[PBEsol] Al2As3In4P3 (P3m1, trigonal): formation energy per atom = -0.28 eV atom⁻¹